Simulation summary

formula & space group & system & method & remark & result & experimental value \\
\hline
half-Heusler lithium zinc phosphide & - & under 6 GPa pressure & LDA & - & calculated band gap 0.97 eV & LiZnP (F-43m) at ambient pressure: band gap 2.04 eV (direct) \\
Mg3ZnS2Te2 & Pmm2 & - & r2SCAN & - & density 3.556 g/cm³; mean distance to the nearest neighbour 2.554 Å; lattice constant a 4.229 Å; lattice constant b 4.280 Å; lattice constant c 11.80 Å; mean distance from the Mg site to its 4 nearest neighbours 2.618 Å & - \\
PtMgIn & F$\bar{4}$3m & - & r2SCAN+SOC & - & volume 21.0 Å³ per atom & - \\
YNiSi & P4/nmm & - & PET-OMat-S (machine-learned potential) & - & shear modulus (Hill average) 51.53 GPa; Young's modulus (Hill average) 131.5 GPa; elastic constant C11 170.5 GPa; elastic constant C12 43.08 GPa; elastic constant C13 76.84 GPa; elastic constant C33 145.2 GPa & - \\
Pd$_{3}$Mg & R$\bar{3}$m & - & PBEsol & - & volume 14.9 Å³ per atom & - \\
Li2GeSe2Te & Imm2 & - & r2SCAN & - & lattice constant a 4.126 Å; lattice constant b 12.29 Å; lattice constant c 6.115 Å; density 3.986 g/cm³; mean distance to the nearest neighbour 2.442 Å; shortest distance from Te to its first shell of neighbours 2.665 Å & - \\
Ba$_{3}$SrSSe$_{3}$ & Pmmm & - & r2SCAN+D3(BJ)-ATM & doubtful & mean electron mass 0.42 electron masses & - \\
LiIn4F5 & I4/m & - & PBEsol & - & calculated smallest direct gap 0.686 eV & - \\
MgAgZn$_{2}$ & I4/mmm & - & PBEsol & - & elastic constant C13 70.55 GPa; elastic constant C33 97.57 GPa; elastic constant C44 47.39 GPa; Drude plasma energy (mean over directions) 7.370 eV; Drude plasma energy (in the basal plane) 7.979 eV; Drude plasma energy (along c) 5.970 eV & - \\
TaNi$_{2}$ & Cmmm & fixed TaRh$_{2}$ cell & HSE06 & without LO-TO splitting & top optical phonon 148 cm⁻¹ & - \\
RuCuZnSn & F-43m & - & PBEsol & - & calculated band gap 0.00 eV & - \\
WMoSi$_{2}$C$_{4}$ & P3m1 & - & WC & - & density of states within about 0.2 eV of the Fermi level 0.388 states/eV per atom & - \\
AgGaZn$_{5}$ & P4/mmm & - & rev-vdW-DF2 & doubtful & density of states within about 0.2 eV of the Fermi level 0.305 states/eV per atom & - \\
Rh2AgIn & P4/mmm & - & PBEsol & - & elastic constant C13 163.1 GPa; elastic constant C33 194.9 GPa; elastic constant C44 106.8 GPa; Poisson's ratio (Hill average) 0.363 & - \\
Ag3VTe4 & P-43m & - & HSE06 & - & lattice constant a 6.496 Å; density 5.362 g/cm³; mean distance to the nearest neighbour 2.638 Å & - \\
MgZn2S3 & R3m & - & r2SCAN & - & volume 20.5 Å³ per atom & - \\
Rh$_{2}$B$_{3}$ & P6$_{3}$/mmc & - & HSE06 & - & density of states within about 0.2 eV of the Fermi level 0.300 states/eV per atom & - \\
NaAlS$_{2}$ & I$\bar{4}$2d & - & PBEsol & without LO-TO splitting & top optical phonon 448 cm⁻¹ & - \\
NiAsS$_{4}$ & C2/m & - & HSE06 & - & density of states within about 0.2 eV of the Fermi level 0.386 states/eV per atom & - \\
ordered Hg$_{0.25}$Mg$_{0.75}$S & P$\bar{4}$m2 & - & PBEsol & - & long-wavelength refractive index (mean over directions) 2.260 & - \\
Sn$_{2}$Ge$_{5}$Pb & R3m & - & r2SCAN & without LO-TO splitting & top optical phonon 265 cm⁻¹ & - \\
Cs$_{2}$NaInCl$_{4}$ & P2/m & - & rSCAN & - & mean electron mass 0.69 electron masses & - \\
In$_{6}$AlAs$_{6}$Bi & R3m & - & r2SCAN & - & density 5.627 g/cm³; mean distance to the nearest neighbour 2.642 Å; lattice constant a 4.332 Å; lattice constant c 74.86 Å; mean distance from the Bi site to its 4 nearest neighbours 2.796 Å & - \\
BeZnTe$_{2}$ & Pmn2$_{1}$ & - & SG4 & - & energy of formation -0.32 eV per atom & - \\
Pt3PdSi2 & C222 & - & HSE06 & - & volume 15.3 Å³ per atom & - \\
ordered Cd$_{0.75}$Zn$_{0.25}$Te & Pmm2 & - & rSCAN & doubtful: it includes the strain energy of another functional's geometry & energy of formation -0.55 eV per atom & - \\
MgVI4 & R-3m & +3.6% uniaxial strain along [11-20] & LDA (VWN) & - & net moment 0.50 μB per atom & - \\
ordered W$_{0.5}$Mo$_{0.5}$O$_{3}$ & R3m & - & r2SCAN & - & mean electron mass 0.88 electron masses & - \\
Fe3N & P6322 & - & PBEsol & - & lowest optical phonon at the zone centre (negative if imaginary) 137.5 cm⁻¹ & - \\
ordered Cd$_{0.5}$Zn$_{0.5}$S & P3m1 & (0001) biaxial strain, ε = +1% & DD-PBE0 & - & calculated smallest direct gap 2.520 eV & - \\
TaRh$_{2}$ & Cmcm & (010) biaxial strain, ε$_{∥}$ = -3.6%, ε$_{⊥}$ = 0 & SevenNet-l3i5 (machine-learned potential) & without LO-TO splitting & top optical phonon 245 cm⁻¹ & - \\
HfW$_{3}$Se$_{7}$Te & P3m1 & - & LDA & - & calculated band gap 0.00 eV & - \\